UPTe (I4/mmm), neutral tellurium-on-phosphorus antisite defect, 30-atom cell, from the pure elements | MACE-MPA-0 (machine-learned potential) | E_form: 0.71 eV
HfTaSe3Te (P3m1), neutral Ta-on-Hf antisite, 24-atom cell, from the pure elements | HSE06+D3(BJ) (remark: doubtful: it includes the strain energy of another functional's geometry) | E_form: 2.33 eV
In4Ga4As3Sb5 (P1), neutral antimony-on-gallium antisite defect (site 4 of 4), 32-atom cell, from the pure elements | SG4 (remark: doubtful: it includes the strain energy of another functional's geometry) | E_form: 1.36 eV
BaSrCu2S2F2 (P4mm), neutral copper vacancy, 32-atom cell, from the pure elements | hybrid DFT (HSE06) (remark: doubtful: it includes the strain energy of another functional's geometry) | E_form: 1.16 eV
Mg14InGa (P4/mmm), neutral magnesium vacancy (site 3 of 5), 64-atom cell, from the pure elements | DFT (r2SCAN) (remark: doubtful) | E_form: 0.52 eV
Ca2AgGa3Al4 (P-4m2), neutral native aluminum interstitial, 30-atom cell, from the pure elements | DFT (PBEsol) (remark: doubtful) | E_form: 1.85 eV
KBC4N4 (I4_1/a), neutral native carbon interstitial, 40-atom cell, from the pure elements | DFT-LDA (remark: doubtful: it includes the strain energy of another functional's geometry) | E_form: 2.17 eV
Al8N7P (Cm), neutral N vacancy (site 6 of 7), 32-atom cell, from the pure elements | DFT-LDA (remark: doubtful: it includes the strain energy of another functional's geometry) | E_form: 4.77 eV
Ta2WMoN4 (P2/m), neutral tantalum vacancy (site 2 of 2), 32-atom cell, from the pure elements | r²SCAN+rVV10 (remark: doubtful: it includes the strain energy of another functional's geometry) | E_form: 2.05 eV
Ba2InTe4 (P2_1/m), neutral indium-on-tellurium antisite defect (site 2 of 3), 28-atom cell, from the pure elements | r²SCAN+D4 (remark: doubtful: it includes the strain energy of another functional's geometry) | E_form: 2.15 eV
CuH3NCl (I2_13), neutral copper vacancy, 48-atom cell, from the pure elements | SG4 | E_form: 1.16 eV
NaBa3Ta2O9 (P-3m1), neutral barium vacancy (site 1 of 2), 30-atom cell, from the pure elements | DFT (r2SCAN) (remark: doubtful: a reported test of magnetic order or of stability may not show what is said of it) | E_form: 8.98 eV
InGaAl2N4 (Amm2), neutral gallium vacancy, 32-atom cell, from the pure elements | PET-OMat-S+D3(BJ) (machine-learned potential) | E_form: 7.24 eV
TiNbCo8Al2 (P3m1), neutral Co-on-Al antisite (next to 3 Al, 12 Co and 1 Ti), 36-atom cell, from the pure elements | PET-OMat-S (machine-learned potential) | E_form: 1.11 eV
NiAu4Zn3 (P4/mmm), neutral gold vacancy (next to 6 Au and 8 Zn), 32-atom cell, from the pure elements | DFT (r2SCAN) | E_form: 0.56 eV
Sc2Pd2Sn (R-3m), neutral scandium-on-palladium antisite defect, 35-atom cell, from the pure elements | DFT (r2SCAN) | E_form: 1.75 eV
Au12Ag3Zn (P4/mmm), neutral gold vacancy (site 1 of 5), 32-atom cell, from the pure elements | DFT (r2SCAN) | E_form: 0.72 eV
CaPdRhGe2 (I-4m2), neutral rhodium vacancy, 25-atom cell, from the pure elements | hybrid DFT (HSE06) (remark: doubtful: it includes the strain energy of another functional's geometry) | E_form: 1.83 eV
Cs2Mn3Se4 (Ibam), neutral manganese vacancy (site 1 of 2), 36-atom cell, from the pure elements | SevenNet-0 (machine-learned potential) (remark: not the ground state) | E_form: 0.35 eV
Nb3Mn8Si (P3m1), neutral niobium vacancy (next to 12 Mn, 3 Nb and 1 Si), 36-atom cell, from the pure elements | DFT (PBEsol) | E_form: 3.96 eV
Ag4CuIn (Cm), neutral copper-on-silver antisite defect (next to 8 Ag and 4 In), 36-atom cell, from the pure elements | DFT (PBEsol) | E_form: 0.30 eV
TiRh2Sn (I4/mmm), neutral Sn vacancy, 32-atom cell, from the pure elements | SOGGA11 (remark: doubtful: it includes the strain energy of another functional's geometry) | E_form: 1.86 eV
HfNb2Ti3C6 (C2/m), neutral Ti vacancy (site 1 of 2), 36-atom cell, from the pure elements | PET-OMat-S (machine-learned potential) | E_form: 6.88 eV
CaPt4Au8 (C2/m), neutral native gold interstitial, 26-atom cell, from the pure elements | rev-vdW-DF2 (remark: doubtful: it includes the strain energy of another functional's geometry) | E_form: 1.45 eV
Li2HgSiSe4 (I-42m), neutral selenium vacancy, 32-atom cell, from the pure elements | DFT (PBEsol) | E_form: 2.33 eV
Ta4NbWP6 (Imm2), neutral niobium-on-tantalum antisite defect (site 2 of 4), 36-atom cell, from the pure elements | PET-OMat-S (machine-learned potential) | E_form: -0.17 eV
TaV2Mn3 (P4/mmm), neutral boron interstitial, 24-atom cell, from the pure elements | DFT (r2SCAN) | E_form: 1.79 eV
AuSbS2 (P-1), neutral antimony vacancy, 32-atom cell, from the pure elements | DFT (PBEsol) (remark: doubtful: it includes the strain energy of another functional's geometry) | E_form: 1.69 eV
Mo3Ag (Cmmm), neutral Ag-on-Mo antisite (8-fold site), 36-atom cell, Mo-rich | PET-OMat-S (machine-learned potential) | E_form: 1.17 eV
Ba2CaAu3Sn4 (P-4m2), neutral Ca-on-Ba antisite, 30-atom cell, from the pure elements | hybrid DFT (HSE06) (remark: doubtful: it includes the strain energy of another functional's geometry) | E_form: 0.69 eV
Mg3La4 (Cmmm), neutral magnesium vacancy (site 2 of 2), 28-atom cell, Mg-rich | rMS-RPBEl (remark: doubtful: it includes the strain energy of another functional's geometry) | E_form: 0.94 eV
MoMnCo2 (P4/mmm), neutral H interstitial, 32-atom cell, from the pure elements | MACE-MPA-0 (machine-learned potential) | E_form: -0.26 eV